First-principles data

At the r2SCAN level, Ti3Fe2Ru (P-3m1, No. 164) shows a mass per unit volume of 7.42 g/cm^3, an energy above the convex hull of competing phases of 18 meV/atom, a cohesive energy (E_coh) of 5.35 eV/atom and a Fermi-level density of states of 0.20 per eV per atom.
At the r2SCAN level, ScV2MoC3H (R3m, No. 160) shows a mass per unit volume of 6.00 g/cm^3, a cohesive energy (E_coh) of 6.03 eV/atom and a Fermi-level density of states of 0.413 per eV per atom.
At the r2SCAN+U level, Mn3Nb6O11 (P-3m1) shows a mass per unit volume of 6.08 g/cm^3 and an energy above the convex hull of competing phases of -39 meV/atom.
According to r2SCAN, TaNiGe (Pnma, No. 62) has a mass per unit volume of 12.37 g/cm^3, an energy above the convex hull of competing phases of -77 meV/atom, a cohesive energy (E_coh) of 5.95 eV/atom and a Fermi-level density of states of 0.45 per eV per atom.
At the r2SCAN level, K2LiAsO4 (P21) shows a mass per unit volume of 3.01 g/cm^3 and a cohesive energy (E_coh) of 4.14 eV/atom.
According to r2SCAN+rVV10, Ge2TeI2 (R-3m, No. 166) has a mass per unit volume of 5.51 g/cm^3, an energy above the convex hull of competing phases of 34 meV/atom and a cohesive energy (E_coh) of 2.88 eV/atom.
According to r2SCAN+U, CuRhO2 (P3m1, No. 156) has a mass per unit volume of 7.47 g/cm^3 and an energy above the convex hull of competing phases of 152 meV/atom.
At the r2SCAN+rVV10 level, KTl15Bi4 (P4/mmm, No. 123) shows a mass per unit volume of 10.76 g/cm^3, an energy above the convex hull of competing phases of 13 meV/atom, a cohesive energy (E_coh) of 2.38 eV/atom and a Fermi-level density of states of 0.34 per eV per atom.
According to r2SCAN, CrMoN4 (P-6m2, No. 187) has a mass per unit volume of 6.48 g/cm^3, an energy above the convex hull of competing phases of 177 meV/atom and a cohesive energy (E_coh) of 5.05 eV/atom.
According to r2SCAN, Sm11Rh4Hg9 (Cmmm, No. 65) has a mass per unit volume of 10.94 g/cm^3, an energy above the convex hull of competing phases of -46 meV/atom and a Fermi-level density of states of 0.65 per eV per atom.
According to PBEsol, zinc-blende RuC has a mass per unit volume of 8.20 g/cm^3 and an energy above the convex hull of competing phases of 449 meV/atom.
At the r2SCAN level, TiTa3CoOs3Sb4 (R3m, No. 160) shows a mass per unit volume of 12.36 g/cm^3, an energy above the convex hull of competing phases of 34 meV/atom and a cohesive energy (E_coh) of 6.04 eV/atom.
According to r2SCAN+rVV10, K3CuMg2Si2O8 (Pca21, No. 29) has a mass per unit volume of 3.06 g/cm^3, an energy above the convex hull of competing phases of 60 meV/atom and a cohesive energy (E_coh) of 5.20 eV/atom.
In the lab, AlAsO4 (P3221) shows a density of 3.25 g/cm³. According to r2SCAN, AlAsO4 (P3221) has a mass per unit volume of 3.33 g/cm^3, an energy above the convex hull of competing phases of -91 meV/atom and a cohesive energy (E_coh) of 5.15 eV/atom.
At the r2SCAN+rVV10 level, Rb2Ce2S5 (Cmce, No. 64) shows a mass per unit volume of 4.29 g/cm^3, an energy above the convex hull of competing phases of 34 meV/atom and a cohesive energy (E_coh) of 4.75 eV/atom.
At the r2SCAN level, SrSb2Te2Se8 (C2221) (no spin) shows a mass per unit volume of 4.90 g/cm^3 and a cohesive energy (E_coh) of 2.85 eV/atom.